Simulation summary

formula  space group  system  functional  result
NbSnS₂Se₂  P6̄m2  at p = 2 GPa  rVV10  frequency of the lowest Γ-point optical mode (negative values denote imaginary frequencies) 34.06 cm-1
cubic perovskite BaMoO₃  Pm3̄m  uniaxially strained by -1% along [111]  r²SCAN  frequency of the lowest Γ-point optical mode (negative values denote imaginary frequencies) 143.1 cm-1
SrZn₄Si₃  P4/mmm  -  GGA-PBEsol  frequency of the lowest Γ-point optical mode (negative values denote imaginary frequencies) 31.47 cm-1
RbYSTe  R3m  on the lattice of CsYSTe  PET-MAD-S 1.6 (machine-learned potential)  frequency of the lowest Γ-point optical mode (negative values denote imaginary frequencies) 59.26 cm-1
As₄S₃O  P1  under biaxial strain of -1.5% in the (001) plane  r²SCAN+D3(BJ)  frequency of the lowest Γ-point optical mode (negative values denote imaginary frequencies) 50.05 cm-1
BaLa₂Ru  R3m  -  GGA-PBEsol  frequency of the lowest Γ-point optical mode (negative values denote imaginary frequencies) 27.70 cm-1
MgCd₃S₂Te₂  P3m1  -  MACE-MPA-0 (machine-learned potential)  frequency of the lowest Γ-point optical mode (negative values denote imaginary frequencies) 28.20 cm-1
MgB₂C₂  I4/mcm  -  GGA-PBEsol  frequency of the lowest Γ-point optical mode (negative values denote imaginary frequencies) 87.78 cm-1; average electronic part of the relative permittivity 17.65; mean long-wavelength refractive index 4.202
Y₃As₂Bi  P3̄m1  (0001) plane strained biaxially by +1.6%, remaining dimensions unchanged  r²SCAN  frequency of the lowest Γ-point optical mode (negative values denote imaginary frequencies) 79.13 cm-1
K₂MgZrS₄  P2/m  -  Hartree-Fock  frequency of the lowest Γ-point optical mode (negative values denote imaginary frequencies) 89.06 cm-1
Li₂PbBr₄  C2/m  -  r²SCAN  frequency of the lowest Γ-point optical mode (negative values denote imaginary frequencies) 29.77 cm-1; average electronic part of the relative permittivity 3.466; mean long-wavelength refractive index 1.862
TiNb5C3  R3  -  SevenNet-0 (machine-learned potential)  frequency of the lowest Γ-point optical mode (negative values denote imaginary frequencies) 159.9 cm-1
ordered InAs₀.₇₅Sb₀.₂₅  R3m  -  MACE-MPA-0 (machine-learned potential)  frequency of the lowest Γ-point optical mode (negative values denote imaginary frequencies) 29.94 cm-1
LuRh₃B₂  P6/mmm  -  GGA-PBEsol  frequency of the lowest Γ-point optical mode (negative values denote imaginary frequencies) 69.69 cm-1; ρab (phonon-limited, 300 K) 83.69 μΩ cm; c-axis electron-phonon resistivity at 300 K 13.67 μΩ cm; electron-phonon coupling strength λ 0.727; electronic mean free path ℓ at 300 K 4.971 nm
Cd₆HfO₈  Fm3̄m  -  r²SCAN  frequency of the lowest Γ-point optical mode (negative values denote imaginary frequencies) 56.27 cm-1
RbAu3Si  R3m  -  LDA  frequency of the lowest Γ-point optical mode (negative values denote imaginary frequencies) 34.06 cm-1